* ScIn2CrO6 [R3]: r²SCAN+U average volume per atom 11.6 Å³/atom
* Mg3PdBi [P21/m]: r2SCAN C_abs/V of a small sphere in water (400–700 nm) 14 μm²/μm³, C_abs/V of a small sphere in water (700–1350 nm) 5.2 μm²/μm³
* C14H9BrN2 [P21]: r²SCAN+rVV10 B0 13 GPa
* LaTi(PO4)2 [C2]: r²SCAN+U magnetic moment per atom 0.00 Bohr magnetons per atom
* SrIn5Ga [P4/mmm]: r2SCAN C_abs/V of a small sphere in water (400–700 nm) 11 μm²/μm³, C_abs/V of a small sphere in water (700–1350 nm) 2.7 μm²/μm³
* Fe4Ir2GaSi [P-4m2]: r2SCAN G 59.1 GPa, tensile modulus 162 GPa, Poisson's ratio σ 0.37, crystal density 11.7 g/cm^3, bulk modulus (K) 209 GPa, A^U 6.9
* BaNb8O14 [Pbam]: r²SCAN shifted to the HSE06 gap refractive index along the a axis at 589 nm 3.24, index of refraction along b at a wavelength of 589 nm 3.10, n (E ∥ c, λ = 589 nm) 3.53
* Sr2PdAu7 [P-4m2]: r2SCAN average volume per atom 22.0 Å³/atom
* Ta2MnRu [P4/mmm]: r2SCAN NN Ta–Mn separation 2.64 Å, NN Ta–Ru separation 2.73 Å
* Mg4Zn3Sn [P4/mmm]: r2SCAN Zn 3d electron count per atom (filled states) 10, EF-referenced center of mass of the occupied Zn 3d partial DOS -7.64 eV, Sn 5s electron count per atom (filled states) 1.8, EF-referenced center of mass of the occupied Sn 5s partial DOS -7.61 eV, Sn 5p electron count per atom (filled states) 4.1, EF-referenced center of mass of the occupied Sn 5p partial DOS -3.09 eV
* CaHf2F11 [Ibam]: r2SCAN mean atoms-in-molecules (AIM) basin volume for Ca 11.4 Å³, mean atoms-in-molecules (AIM) basin volume for Hf 9.6 Å³, mean atoms-in-molecules (AIM) basin volume for F 14.9 Å³
* IrPd3B2 [C2/m]: r2SCAN real part of the dielectric function at 633 nm -0.96, imaginary permittivity ε″ at 633 nm 19
* Pd5Ga2Al [Pbam]: r2SCAN calculated band gap 0.00 eV
* MoPd5Pt2 [Pbam]: r2SCAN unscreened Drude plasma frequency ħω_p 3.49 eV, lowest principal unscreened plasma frequency 2.87 eV, plasmonic quality factor −ε1/ε2 at 633 nm 0.60, solar absorptance of an opaque sample 26 %, visible transmittance T_vis at a film thickness of 10 nm 11 %, hyperbolic bandwidth 0.00 eV
* In3ZrCl7 [Cm]: r²SCAN+rVV10 average Bader charge of In 0.82 e, average Bader charge of Zr 2.43 e, average Bader charge of Cl -0.70 e
* SrAlP [Pnma]: r2SCAN (remark: metallic, and in good metals electrons carry most of the heat) bulk/shear modulus ratio 1.43, longitudinal sound velocity 5.73 km/s, transverse acoustic velocity 3.45 km/s, vm 3.81 km/s, θD 390 K, minimum lattice thermal conductivity κ_min 0.83 W/(m K)
* BaSrZn2F8 [I-4]: r2SCAN average volume per atom 15.5 Å³/atom
* VCo3Zn2 [Cmmm]: r2SCAN (remark: metallic, and in good metals electrons carry most of the heat) bulk/shear modulus ratio 1.77, longitudinal sound velocity 5.83 km/s, transverse acoustic velocity 3.31 km/s, vm 3.68 km/s, θD 483 K, minimum lattice thermal conductivity κ_min 1.3 W/(m K)
* SrY5Bi6 [C2/m]: r²SCAN+rVV10 Y 4d electron count per atom (filled states) 1.9, Bi 6s electron count per atom (filled states) 1.6, EF-referenced center of mass of the occupied Bi 6s partial DOS -10.20 eV, Bi 6p electron count per atom (filled states) 4.0, EF-referenced center of mass of the occupied Bi 6p partial DOS -1.63 eV
* Sc2Mg2InGa [P-6m2]: r2SCAN G 45.8 GPa, tensile modulus 111 GPa, Poisson's ratio σ 0.22, crystal density 4.27 g/cm^3, bulk modulus (K) 65.3 GPa, A^U 0.05
* Mg2HfPd3 [Cmmm]: r2SCAN Hf 5d projected DOS at the Fermi level (states/eV per Hf atom) 0.85, Pd 4d projected DOS at the Fermi level (states/eV per Pd atom) 0.18
* FeVSe3 [P1]: r2SCAN Weiss constant θ -863 K
* AgSn4Te5 [I4/mmm]: r²SCAN+rVV10 mean atoms-in-molecules (AIM) basin volume for Ag 22.0 Å³, mean atoms-in-molecules (AIM) basin volume for Sn 24.7 Å³, mean atoms-in-molecules (AIM) basin volume for Te 35.7 Å³
* CsIn5S8 [C2/m]: r2SCAN conduction-band effective mass along b 0.19 m0, electron mass 25° off the [10−1] direction 0.20 m0, electron mass 13° off the [101] direction 0.28 m0